With HSE, we obtain for BeAl<sub>2</sub>SiO<sub>6</sub> [P4<sub>2</sub>/nmc] a calculated band gap of 7.83 eV. With HSE, we obtain for chalcopyrite Ga<sub>0.5</sub>Al<sub>0.5</sub>N a calculated band gap of 4.23 eV.